First-principles data

crystal  space group  system  functional  remark  A_iso(⁷⁵As) [MHz]  axial component T of the As-75 hyperfine tensor (A∥ = a_iso + 2T) [MHz]
zinc-blende GaAs  F-43m  Ga on As's site next to N on As's site, charge -1, spin 1/2, about C1 symmetry, nucleus: As with 4 Ga at 2.46 to 2.51 Å, 3.88 Å from the atom with the most spin  r2SCAN on HSE06 geometries  the isotropic part lacks core polarization; in a test radical the isotropic part was over 25% off the all-electron value  52.8  21.2